Formula	System	Theory	Remark	Result
HI on I-precovered Ru(0001) (5.9 I/nm²)	1.02 nm² cell	optB88-vdW//rev-vdW-DF2	the same calculation in rev-vdW-DF2 missed its lab check on clean surfaces	adsorption energy (negative if bound) -0.74 eV
0.25 ML O(fcc)/Ir(111)-(2×2)	surface Ir atom (bonded to 9 Ir, and to F of the adsorbate; 1.3 Å below the adsorbate-free surface's top heavy atom) beside intact adsorbed hexafluorobutadiene, coverage 0.98 per nm²	r2SCAN ΔSCF on r2SCAN+rVV10 geometries	its lab check passed, but had no case like this; at best metastable, as a reacted form is lower; a bond of the surface opens	core-level Ir 4f7/2 binding energy (from the Fermi level, calibrated to one measured line) 60.58 eV; core-level Ir 4f7/2 binding-energy shift (relative to the substrate's own line) -0.23 eV; initial-state part of the Ir 4f7/2 shift (relative to the substrate's own line) -0.19 eV; final-state (screening) part of the Ir 4f7/2 shift (relative to the substrate's own line) -0.04 eV
a-SiO2 (normal density, bond-switching model)	reaction Si-O + NH3 → Si-NH2 + H-O of one molecule with one Si-O bond, lowest found in a search over such bonds	PBE0-D3(BJ) on r2SCAN+rVV10 geometries	barely checked against measurements; the glass is a bond-switching model; probably about 0.2 eV too low, to judge by coupled cluster on molecules	transition-state energy (relative to the free gas and the empty glass) 0.52 eV
a-InGaZnO4 surface, OH coverage 6.9 nm⁻²	reaction O-H* + O-AlCl2* → (O)2AlCl* + HCl (later ligand exchange; following O-H* + AlCl3 → O-AlCl2* + HCl; the grafted Al is bonded to one O and one OH of the surface), 1.16 nm² cell	r2SCAN+rVV10	one patch of a glass that a learned potential made; the saddle covers only part of the step	zero-point correction to the activation barrier -0.01 eV